DFT results

We ran r2SCAN+rVV10 on the reaction Ru(dmbd)(CO)3 → Ru(dmbd)(CO)2* + CO (Ru(dmbd)(CO)3 = tricarbonyl(2,3-dimethylbutadiene)ruthenium) on hydroxylated rutile SnO2(110) (4.7 terminal and 4.7 bridging OH per nm²) (1.29 nm² cell) (remark: sensitive to the slab's thickness) and found that its product-state length of the newly formed Ru–O bond is 2.25 Å.